Calculated properties

When Y2CSe (R-3m) is calculated with r²SCAN, the ρ_calc is 5.52 g/cm3, the decomposition energy (negative if stable) is -49 meV/atom and the cohesive energy per atom is 6.01 eV per atom.

When SrPbF6 (R-3) is calculated with r²SCAN, the magnetic moment is 0.00 μB/atom.